crystal & method & remark & result \\
\hline
trigonal CaMg$_{2}$Bi$_{2}$(01-11) covered by cubic CaTe(100), lattice match 4 & r2SCAN+rVV10 & - & work of separation 0.266 J/m²; shortest distance across 3.19 Å; interface dipole 0.0481 eV \\
Fm-3m PbS(100) on F-43m GaAs(100), fit 2 & r2SCAN+rVV10 & - & work of separation 0.777 J/m²; shortest distance across 2.36 Å; interface dipole -0.930 eV \\
hexagonal Er(10-10) covered by orthorhombic PtGe$_{2}$(110) & r2SCAN+rVV10 & - & work of separation 3.30 J/m²; shortest distance across 2.71 Å; contact potential 0.883 eV \\
Cmcm ZrSi2(010) on P63/mmc Ti2AlN(0001), fit 2 & r2SCAN+rVV10 & - & work of separation 5.42 J/m²; shortest distance across 2.56 Å; contact potential 0.158 eV \\
Fm-3m SrSe(100) on Cmce Ba2PdF6(100) & r2SCAN+rVV10 & - & work of separation 1.08 J/m²; shortest distance across 2.35 Å; interface dipole -0.303 eV \\
cubic NbN(100) covered by TiSi$_{2}$(010) (Cmcm) & r2SCAN+rVV10 & - & work of separation 2.65 J/m²; shortest distance across 1.86 Å; contact potential 1.11 eV \\
hexagonal InGaO$_{3}$(11-20) covered by cubic Pt(110), lattice match 2 & r2SCAN+rVV10 & this method failed a lab check: work of separation & work of separation 1.85 J/m² \\
tetragonal XeF$_{2}$(101) covered by hexagonal ZrNi$_{3}$(10-10) & r2SCAN+rVV10 & this method failed a lab check: work of separation & work of separation 3.68 J/m² \\
cubic CdS(110) covered by cubic RuSe$_{2}$(100), lattice match 2 & r2SCAN+rVV10 & - & work of separation 0.751 J/m²; shortest distance across 2.52 Å; interface dipole -0.315 eV \\
P-3m1 Ta2C(0001) on Pm-3m LuMg(111), fit 2 & r2SCAN+rVV10 & - & work of separation 3.15 J/m²; shortest distance across 2.97 Å; contact potential 2.10 eV \\
hexagonal AlN(10-10) covered by tetragonal Hf$_{3}$Ge$_{2}$(111) & r2SCAN+rVV10 & this method failed a lab check: work of separation & work of separation 2.77 J/m² \\
orthorhombic Sb$_{2}$S$_{3}$(100) covered by tetragonal LaCuOS(102) & r2SCAN+rVV10 & - & work of separation 0.600 J/m²; shortest distance across 2.38 Å; interface dipole 0.0447 eV \\
Pm-3n V3Si(100) on Fm-3m Al(111) & r2SCAN+rVV10 & - & work of separation 3.30 J/m²; shortest distance across 2.45 Å; contact potential -0.264 eV \\
cubic GaAs(111)B covered by trigonal MgI$_{2}$(0001) & r2SCAN+rVV10 & - & work of separation 0.239 J/m²; shortest distance across 2.90 Å; interface dipole -0.904 eV \\
I41/amd BaCu2O2(100) on Fm-3m Ba2MgWO6(111) & r2SCAN+rVV10 & - & work of separation 1.47 J/m²; shortest distance across 1.83 Å; interface dipole 1.15 eV \\
tetragonal Zr$_{9}$S$_{2}$(001) covered by tetragonal In(001) & r2SCAN+rVV10 & - & work of separation 2.93 J/m²; shortest distance across 2.88 Å; contact potential 0.267 eV \\